First-principles data

monoclinic hafnium dioxide, (Y_Hf + Sn_Hf) complex, charge 0, spin 1/2, about C1 symmetry, nucleus: O with 3 Hf at 2.04 to 2.13 Å, 2.77 Å from the atom with the most spin | HSE06 hybrid DFT | ¹⁷O A-tensor eigenvalue of smallest magnitude 0.28 MHz | ¹⁷O principal hyperfine coupling constant (middle by magnitude) 0.43 MHz | principal component of A(¹⁷O) with the largest absolute value -11.9 MHz | core-polarization contribution to the ¹⁷O isotropic hyperfine coupling constant 3.25 MHz
SiHI2 adsorbed on Si-terminated PtSi(011) (axes b < a < c) precovered with 5.1 F per nm², 1.58 nm² cell | rev-vdW-DF2 | nearest-neighbour Si_ads–Pt_surf distance 2.43 Å | longest intra-adsorbate I-Si bond length 2.54 Å | silicon–hydrogen bond length in the adsorbate 1.49 Å
unsupported (-111) nanosheet comprising 6 cationic layers of m-ZrO2 (P21/c), bare, doped with 1 Al for Zr and 1 F for O per 44 Å² cell, dopants in the outermost cation layer | one-shot HSE06 on r²SCAN+rVV10 orbitals and geometries (remark: not checked against measurements) | ΔE_sol per Al dopant, α-Al2O3 + HF → m-ZrO2 + H2O -0.527 eV per Al
bare Al(111) surface, ordered monolayer of the alcohol C18H38O (R-OH → RO* + ½ H2, R = octadecyl), 3.63 molecules per nm², 1 per cell | rev-vdW-DF2 | number of gauche defects in the tails 0 per cell | average number of molecule–surface bonds 2 per molecule | average O(molecule)–Al(surface) bond distance 1.94 Å
RhCl(PF3)2* + B* → Rh(PF3)2* + BCl* over Rh(111) at an B precoverage of 23.5 per nm², 1.57 nm² cell | harmonic transition-state theory on rev-vdW-DF2 (remark: this method missed its lab check on clean surfaces' barriers; the surface itself rearranges; a bond is so stretched that an adsorbate may be little more than its pieces; the layer rearranges into a higher form than its reference, and a lower one may exist; it may split as it lands; the layer has a lower arrangement that the search missed; the barrier may be far too high, as the path may not begin at the reactant's lowest pose; the search may have missed a lower arrangement of the layer; may be too fast, as any rise to the separated fragments isn't counted) | log10 of the forward rate constant in s⁻¹ at 200 °C, per site at unit coverages -1.4 | log10 of the forward rate constant in s⁻¹ at 300 °C, per site at unit coverages 1.1 | log10 of the forward rate constant in s⁻¹ at 400 °C, per site at unit coverages 2.8
gas-phase dissociation Hf(OMe)4(OMe2) → Hf(OMe)4 + Me2O | r²SCAN-D4//ωB97X-D3(BJ) (remark: not checked against measurements) | energy required to break the bond at T = 0 K 0.47 eV
grain-boundary diffusion of Mo along the (10-12)[1-210] symmetric tilt boundary of hcp Ru | RPBE (remark: the same calculation in r2SCAN missed its lab check) | E_seg relative to the most stable bulk Ru site (negative = bound) -0.23 eV
wurtzite GaN [P63mc], Ca on Ga's site next to P on N's site, net spin 1 μB at charge +2 and 0 μB at charge +1, in a metastable form at charge +2 | HSE06 hybrid DFT (remark: it has rearranged away from the named sites; one charge is never the lowest (negative U); such values missed their lab check) | lattice relaxation energy in charge state +2, starting from the relaxed structure of charge state +1 0.57 eV | Huang–Rhys factor S for relaxation in charge state +2 from the geometry of charge state +1 17 | effective phonon energy ħΩ in charge state +2, along the +2/+1 configuration coordinate 28 meV | lattice relaxation energy in charge state +1, starting from the relaxed structure of charge state +2 0.77 eV | Huang–Rhys factor S for relaxation in charge state +1 from the geometry of charge state +2 20 | effective phonon energy ħΩ in charge state +1, along the +2/+1 configuration coordinate 33 meV
solid W(C9H14N2)(CO)5 (C9H14N2 has SMILES C=CCN1[C-]=[N+](CC=C)CC1), molecular crystal, space group P21/c, 4 formula units per primitive cell | rev-vdW-DF2 | average tungsten–carbon bond length 2.075 Å | shortest intermolecular oxygen–hydrogen contact distance 2.47 Å | shortest intermolecular carbon–hydrogen contact distance 2.81 Å | shortest intermolecular oxygen–carbon contact distance 3.11 Å
4H-carborundum, (P_Si + Mg_Si) complex, 4H polytype, charge 0, C1 symmetry | r2SCAN meta-GGA | length of the shortest P–C bond at the defect center 1.739 Å | total spin magnetic moment 1 μB
atomic Si adsorbed on Al/Cu-terminated θ-CuAl2(101) | RPBE//rev-vdW-DF2 (remark: the same calculation in rev-vdW-DF2 missed its lab check) | formation energy (reference species: SiH4(g), H2(g)) 0.11 eV
diamond-cubic germanium [Fd-3m, #227], (v_Ge + C_Ge) complex, at the measured lattice, charge -3, spin 1/2, about Cs symmetry, nucleus: Ge with 4 Ge at 2.45 to 2.49 Å, 3.54 Å from the atom with the most spin, mean of 2 alike | DD-PBE0 on HSE06 geometries (remark: the isotropic part lacks core polarization) | ⁷³Ge Fermi contact hyperfine interaction -12.3 MHz | anisotropic ⁷³Ge hyperfine coupling constant b (A∥ = a + 2b) -2.47 MHz
rhombohedral Bi2Te3 [R-3m], interstitial W, with the pure elements as reservoirs | r²SCAN+rVV10 with HSE06 band edges (remark: a lower state may be missing; not checked against measurements) | formation energy ΔEf with the Fermi level at the center of the bandgap 2.68 eV | stable charge state q at midgap EF 3 e
beta-gallia, Cd_Ga center, charge +1, spin 1, on the Ga site with 6 O at a mean 2.00 Å, about Cs symmetry, nucleus: Ga with 6 O at 1.93 to 2.04 Å, 2.01 Å from the atom with the most spin, mean of 2 alike | PBEsol on HSE06 geometries | CQ(⁶⁹Ga) 6.98 MHz | net spin within the atom's Voronoi cell -0.003 electrons
silanol-terminated SiO2 (α-cristobalite, (101) face) with 4.9 single ≡Si–OH sites per nm², C atom (in C4H10GaO3; bonded to 2 H, O and C) of the adsorbed product of the step O-GaEt2* + O3 → O-GaEt(OOOEt)* (earlier: GaEt3 binds at O-H and loses Et as C2H6), coverage 0.61 per nm² | PBEsol ΔSCF on r²SCAN+rVV10 geometries (remark: its lab check passed, but had no case like this; the product may have lower forms) | binding energy Eb of the carbon 1s level with respect to the vacuum level of the surface without adsorbates (calibrated to one measured line) 291.32 eV
SiH3SiH2SiH2 on Co/Si-terminated CoSi(100) with 3.2 Me-amd nm⁻² preadsorbed, 1.56 nm² cell, Me-amd: N,N'-dimethylacetamidinate | optB88-vdW//rev-vdW-DF2 (remark: the same calculation in rev-vdW-DF2 missed its lab check on clean surfaces; an adsorbate has partly split; an adsorbed state may be short-lived; the layer has a lower arrangement that the search missed; the clean surface was searched harder than the layer; the clean surface's cell may differ in width) | change in E_ads with respect to the pristine surface (positive = less strongly bound) 2.28 eV
bulk CrF3 [R-3c], etch reaction CrF3(s) + HCl(g) → CrF2Cl(g) + HF(g) | r²SCAN+rVV10 | net reaction energy per atom removed 3.60 eV
bixbyite In2O3 [Ia-3], N on O's site next to Zn on In's site, charge -1, spin 1/2, on the In site with 6 O at a mean 2.19 Å, about C1 symmetry, nucleus: In with 5 O at 2.15 to 2.28 Å and 1 N at 2.16 Å, 2.16 Å from the atom with the most spin | DD-PBE0 on HSE06 geometries | NQCC of ¹¹⁵In -122 MHz | net spin within the atom's Voronoi cell -0.005 electrons
a single V adatom on Pt(111) | RPBE (remark: the same calculation in r2SCAN+rVV10 missed its lab check on metal adatoms; functionals disagree on its spin) | atomic adsorption energy with respect to the isolated atom (negative means binding) -4.967 eV
(111)-oriented copper with 4.6 × 10¹⁴ sulfur atoms/cm² added to its bare surface, recoil ejection of S from the surface, kick along the outward normal to the S atom, which has 3 S-Cu bonds to the surface and is outermost, 0.66 nm² cell at 0 K | r²SCAN molecular dynamics (remark: this method missed its lab check on differences between elements' cohesive energies; may be off, as the trajectory didn't conserve energy well) | threshold energy for recoil ejection 4.81 eV | recoil threshold in units of the frozen-atom removal energy 1.06
monoclinic zirconium oxide, (Si_Zr + Ga_Zr) complex, charge -1, C1 symmetry, local vibrational mode: the 2nd highest of 3 | PBEsol at r²SCAN's lattice (remark: its lab check passed, but had no case like this) | ν_harm 839 1/cm
gaseous MoOBr3, name: tribromooxomolybdenum | binary-encounter-Bethe (BEB) theory on G0W0 levels//ωB97X-D3(BJ) (remark: not checked against measurements) | total electron-impact ionization cross section Q_ion(10 eV) 0.0879 Å² | total electron-impact ionization cross section Q_ion(12 eV) 0.678 Å² | total electron-impact ionization cross section Q_ion(15 eV) 3.50 Å² | total electron-impact ionization cross section Q_ion(20 eV) 8.17 Å² | total electron-impact ionization cross section Q_ion(30 eV) 13.8 Å² | total electron-impact ionization cross section Q_ion(50 eV) 17.8 Å²
gaseous NbCl4(NHtBu), name: (tert-butylamido)tetrachloroniobium | binary-encounter-Bethe (BEB) theory on Hartree-Fock orbitals with an ωB97M-V threshold (remark: not checked against measurements) | total electron-impact ionization cross section Q_ion(10 eV) 0.00762 Å² | total electron-impact ionization cross section Q_ion(12 eV) 0.316 Å² | total electron-impact ionization cross section Q_ion(15 eV) 2.50 Å² | total electron-impact ionization cross section Q_ion(20 eV) 8.91 Å² | total electron-impact ionization cross section Q_ion(30 eV) 18.0 Å² | total electron-impact ionization cross section Q_ion(50 eV) 25.8 Å²
initially bare rutile GeO2(110), after adsorbing 3.7 HCl per nm², 1.07 nm² cell | HSE06//r²SCAN+rVV10 (remark: sensitive to the slab's thickness) | vacuum-level shift ΔE_vac from the unmodified surface, with the slab-interior potential as reference -0.27 eV
zincblende Si0.5Ge0.5, Zn_i center, an ordered alloy, charge +1, spin 1/2, about Td symmetry, nucleus: Si with 4 Ge at 2.41 to 2.47 Å and 1 Zn at 2.50 Å, 2.5 Å from the atom with the most spin, mean of 4 alike | PBEsol on HSE06 geometries (remark: another electronic state than HSE06's; not a gapped ground state in this method) | net spin within the atom's Voronoi cell 0.004 electrons
gas-phase dissociative electron attachment e⁻ + RhCp(CO)(thf) → Rh(CO)(thf) + Cp⁻, thf: tetrahydrofuran | PBE0-D3(BJ)//ωB97X-D3(BJ) (remark: not checked against measurements) | thermochemical threshold at 0 K 1.09 eV
P42/nmc tetragonal Hf0.5Zr0.5O2:(Al,Cl), Al on 6.25% of cation sites, Cl on 3.12% of anion sites, stress-free, one quasi-random Hf15Zr15Al2O62Cl2 cell | r²SCAN+rVV10 (remark: the tetragonal cell is distorted, and is tetragonal only on average; the cell is held, and may deform if free) | effective polar phonon frequency ω_eff 175 1/cm
alpha-aluminium oxide, Cu_i center, net spin 0 μB at charge +1 and 1 μB at charge 0 | DD-r²SCAN (remark: one charge is never the lowest (negative U); such values missed their lab check) | Franck-Condon photoionization energy for electron release from charge 0 3.43 eV | vertical transition energy for radiative hole capture, initial charge state 0 6.71 eV
amorphous GaZnO_x (Ga/Zn = 1/5), O atom (bonded to 4 Zn; 3.61 Å from the defect) at an O vacancy holding one H (charge -1; as H on metal; the missing O was bonded to 2 Ga and 1 Zn; nearest metals Ga at 1.4 Å, Ga at 1.6 Å, Zn at 1.7 Å, Zn at 3.2 Å and Zn at 3.3 Å) | r2SCAN meta-GGA (remark: not checked against measurements; a learned potential made the glass; it may ionize in a larger cell; metals trap two of the electrons, and in HSE06 such forms are almost never as stable as charge +1; without the cell's charged background, about 0.2 eV higher per unit of positive charge; with the core hole its sign may differ) | initial-state O 1s core-level binding energy shift relative to the O average in the defect-free film -0.09 eV | initial-state O 1s core-level binding energy shift relative to the same atom in the defect-free structure -0.05 eV
hydroxylated wurtzite ZnO(0001) surface with 5.6 OH per nm² in bridge sites, C atom (bonded to H, N and C; one of 2 alike) of intact adsorbed pyridine, coverage 0.92 per nm² | r²SCAN on r²SCAN+rVV10 geometries (remark: the slab has an unscreened polarization field; a bond of the surface opens) | Bader effective charge of carbon in the ground state 0.49 e | range (max − min) of C 1s shifts over like atoms in the initial-state approximation 0.17 eV
TiSi2 (titanium disilicide) [Cmcm, #63], (011) surface plane, C49 structure, axes a < c < b, 15.5 Å slab, relaxed in the 1×1 cell, a corrugated cut whose sides interlock by 0.40 Å, with Si outermost on both sides, for the Ti atom 1.58 Å below the outermost atom | r2SCAN meta-GGA | outward displacement from the ideal bulk position -0.01 Å | in-plane displacement from the bulk position 0.06 Å | net Bader charge 1.27 e | minimum Ti-Si distance 2.551 Å
gas-phase ligand exchange MgCp2 + AlH3 → MgHCp + AlH2Cp | ωB97M-V//ωB97X-D3(BJ) (remark: not checked against measurements) | ΔrH(298 K) 51.1 kJ mol⁻¹ | free enthalpy of reaction ΔrG at 100 °C and 1 bar 38.9 kJ mol⁻¹ | free enthalpy of reaction ΔrG at 200 °C and 1 bar 35.0 kJ mol⁻¹ | free enthalpy of reaction ΔrG at 300 °C and 1 bar 31.1 kJ mol⁻¹ | free enthalpy of reaction ΔrG at 400 °C and 1 bar 27.1 kJ mol⁻¹